Computed values

At the HSE06 ΔSCF on r2SCAN+rVV10 geometries level, an O atom (bonded to C and Si) of intact adsorbed SiPh(OMe)3 on hydroxylated m-HfO₂(-111) slab with 2.3 singly coordinated and 2.3 bridge-bonded OH groups per nm² of surface (adsorbed at a surface density of 0.76 × 10¹⁴ per cm²) (remark: not checked against measurements) shows a core-level O 1s binding-energy shift (relative to O bonded to C and Si in gaseous SiPh(OMe)3) of -1.26 eV. According to transition-state theory on optB88-vdW//r2SCAN+rVV10, tricarbonyl(2,3-dimethylbutadiene)ruthenium adsorbed on a full inhibitor layer of bis(dimethylamino)dimethylsilane (bound by SiMe2(NMe2)2 + H* → SiC4H12N* + C2H7N; 2.1 per nm²) on amorphous SiO₂ with 4.1 OH/nm² (A = 1.45 nm², P = 10 Pa) (remark: not checked against measurements; one patch of a glass that a learned potential made; the slab has a lower form; with estimated vibrations) has a log10 of the fractional coverage of physisorbed or chemisorbed intact molecules in equilibrium with the gas at 250 °C, not counting reactions of -5.6.